gadolinium orthoaluminate perovskite [Pnma, #62], substitutional nickel on the aluminum site, 1 in 8 by GGA-PBEsol → total spin magnetic moment of the cell 57 μB, maximum local spin moment 6.866 μB
CaGa$_4$O$_7$ [C2/c, #15], substitutional phosphorus on the oxygen site (site 1 of 4), 1 in 14 by HSE06 → computed energy gap between occupied and unoccupied states 0.000 eV
EuGe$_3$Pt [I4mm, #107], (100) slab, 6.7 Å film by GGA-PBEsol → surface energy per unit area 0.93 J m⁻²
Cs$_3$I$_5$Mn [I4/mcm, #140], neutral interstitial iodine, 36-atom cell by HISS → computed largest energy gap near the Fermi level 3.346 eV, computed energy gap between occupied and unoccupied states 1.168 eV, total spin magnetic moment of the cell 19 μB, maximum local spin moment 4.640 μB
Ag2ZrCl6 [R-3], (0001) surface, 11.7 Å film by r²SCAN → E$_{vac}$ − E$_{VBM}$ 7.12 eV
Ba$_3$BiSn$_8$ [P3m1, #156], substitutional lead on the tin site (next to 6 Sn), 4.17% Pb by r²SCAN+SOC → density of states N(E) averaged over approximately E$_F$ ± 0.4 eV 0.436 states/eV per atom
Pb$_5$S$_2$Se$_4$Sn$_3$Te$_2$ [I4/mmm, #139] by GGA-PBEsol → computed VBM–CBM gap 0.00 eV
AgCuTeO [P4/nmm], (100) surface, 7.5 Å film by SG4 (remark: doubtful: this method may have relaxed the cell to another structure than the given one) → work function 4.87 eV